formula & symmetry & case & experiment & theory & remark & result \\
\hline
Ba$_3$Sn$_2$(201) slab & P4/mbm, #127 & - & - & r2SCAN+rVV10 & - & work function Φ 2.80 eV \\
Ti$_2$NiRhSb$_2$ & R3m, #160 & - & - & r2SCAN+rVV10 & the magnetic order is undecided & maximum on-site magnetic moment 0.46 Bohr magnetons; magnetic polarization J 0.00 T; abs(P(E$_F$)) 0.00 %; energy of the lowest non-ferromagnetic order relative to the ferromagnetic state -3 meV per magnetic atom \\
Li2MoO4 & Fddd & no spin & Li2MoO4 (R-3): density 3.03 g/cm³ (single crystal) & HSE & - & calculated minimum vertical gap between the valence and conduction bands 6.23 eV; calculated density 2.67 g cm⁻³ \\
SrLaZnRuO$_6$(010) slab & Pc, #7 & - & - & r²SCAN & - & ionisation energy 5.21 eV \\